First-principles data

At the r²SCAN level, a Ga atom (neighbours O at 1.82, 1.86, 1.86 and 1.92 Å; nearest metal Ga at 3.06 Å; 2.2 Å from the defect) at an O vacancy (charge +2; the missing O was bonded to 3 Ga; nearest metals Ga at 2.0 Å, Ga at 2.1 Å, Ga at 2.2 Å, Ga at 2.9 Å and Ga at 3.5 Å) in amorphous In-Ga-Zn-O (In:Ga:Zn = 1:4:1) (remark: not checked against measurements; a learned potential made the glass; includes a lasting rearrangement of the glass; without the cell's charged background, about 0.2 eV higher per unit of positive charge; with the core hole its sign may differ) shows an initial-state Ga 1s binding-energy shift (relative to its element's mean in the defect-free film) of 0.52 eV and an initial-state Ga 1s binding-energy shift (relative to the same atom without the defect) of 0.85 eV. According to B2GP-PLYP-D3(BJ)//ωB97X-D3(BJ), the reaction SFCl(g) → SF(g) + Cl(g) (remark: not checked against measurements) has a bond dissociation energy at 0 K of 2.67 eV. According to harmonic transition-state theory on optB88-vdW//rev-vdW-DF2, the reaction Mo(C6H6)2* → Mo(cyclo[CCHCHCHCHCH])(C6H6)* + H* on Mo(110) precovered with 9.1 NH per nm² (1.75 nm² cell) (remark: the same calculation in rev-vdW-DF2 missed its lab check on clean surfaces' barriers; the barrier may be too high, as the path starts above the reactants' lowest state; the layer rearranges into a higher form than its reference, and a lower one may exist; any barrier to entering the layer is left out; may be too fast, as any rise to the separated fragments isn't counted) has a log10 of the reaction probability per collision from the gas (300 °C, if the layer doesn't block it) of -0.1. According to transition-state theory on rev-vdW-DF2//r2SCAN+rVV10, the reaction O-[C6H15Si]* + MoO2Cl2 → O-MoOCl2(O[C6H15Si])* at a full inhibitor layer of butyl(dimethylamino)dimethylsilane (bound by SiMe2(nBu)(NMe2) + H* → SiC6H15* + C2H7N; 2.1 per nm²) on amorphous SiO2 with 4.1 OH per nm² (1.45 nm² cell, gas at 10 Pa) (remark: not checked against measurements; one patch of a glass that a learned potential made; the slab has a lower form; with estimated vibrations) has a log10 of the rate constant of the reaction from the adsorbed state in s⁻¹ (400 °C) of -1.8. At the r2SCAN+rVV10 on r2SCAN geometries level, decohesion between adjacent (112̄0) planes in Si₃N₄ (#176) (structure type: β-Si₃N₄, cut: atoms of one plane split between the two sides, termination: N on both) (remark: not checked against measurements; this cut was chosen for its relaxed work, and a flat one may break fewer bonds) shows a rigid work of separation (both faces together, unrelaxed) of 8.17 J/m² and a peak traction (in rigid separation, estimated at r2SCAN's peak opening) of 60.8 GPa. According to B2GP-PLYP-D3(BJ)//ωB97X-D3(BJ), the dissociative attachment of a free electron to PH(NH₂) (gas phase, products P(NH₂)⁻ and H) (remark: not checked against measurements; a structure keeps a stray imaginary mode) has a thermochemical threshold energy at 0 K of 2.66 eV. According to PBEsol on rescaled r2SCAN geometries, migration of the oxygen interstitial in TiAl₃ (#139) (remark: not checked against measurements) has a migration barrier for diffusion within the (001) plane (without zero-point energy) of 0.37 eV and a migration barrier for diffusion within the (001) plane (with zero-point energy from r2SCAN) of 0.37 eV. According to ωB97X-D3(BJ), the reactant complex of the gas-phase ligand exchange ScCp2Cl + AlH3 → ScHCp2 + AlH2Cl (singlet state) has an entropy at 298 K and 1 bar relative to the separated reactants of -165.9 J/(mol K), a Sc-Al distance (additional bond between the two reactants) of 2.94 Å, a Sc-Al Mayer bond order (additional bond between the two reactants) of 0.23, a C-Al distance (additional bond between the two reactants) of 2.25 Å, a C-Al Mayer bond order (additional bond between the two reactants) of 0.39 and a total Hirshfeld charge on the first reactant's atoms of 0.09 e.